Calculated properties

* GeSSe, sheet, on the lattice of SnSSe: r²SCAN (remark: doubtful) electron affinity 6.2 eV
* GeSb2Te4, isolated sheet: PBE (remark: doubtful) electron affinity 4.6 eV
* GaTe, isolated sheet: HSE06 electron affinity 3.5 eV
* Bi2As2SeS3Te2, isolated sheet, keeping the Bi2Sb2SeS3Te2 lattice: PBE (remark: doubtful) electron affinity 5.1 eV
* CdTiCl6, isolated sheet, ε_biax = +0.8% in plane: PBEsol electron affinity 5.8 eV
* GeCrTe3, isolated sheet, ε_biax = +2.4% in plane: HSE06 electron affinity 4.4 eV
* MoSe2, isolated sheet, uniaxial strain of +2% in the sheet plane, transverse to the shortest primitive vector: SCAN electron affinity 4.1 eV
* Ga3TeS2, isolated sheet, uniaxial strain of +1.5% in the sheet plane, transverse to the shortest primitive vector: HSE06@PBE electron affinity 3.8 eV
* GeBi2Te4, isolated sheet, +2% uniaxial strain along the shortest lattice vector, other dimensions fixed: PBE (remark: doubtful) electron affinity 4.5 eV
* MnI2, isolated sheet: PBE+D2 (remark: not the ground state) electron affinity 4.2 eV
* Cd2ZnCl6, isolated sheet, ε_biax = +2.4% in plane: WC electron affinity 3.9 eV
* Ge2PBr, isolated sheet, ε_biax = +1% in plane: PBEsol electron affinity 4.4 eV